First-principles data

Calculations on In$_3$AgIr$_2$Y$_3$ in #189 with PET-OMat-S (machine-learned potential) yield an elastic stiffness coefficient c$_{44}$ of 47.70 GPa, a Voigt-Reuss-Hill Poisson ratio ν$_{VRH}$ of 0.344, a speed of sound (longitudinal, polycrystalline) of 3.773 km s⁻¹, an isotropic aggregate V$_S$ of 1.840 km s⁻¹ and a θ$_D$ from elastic constants of 219.3 K.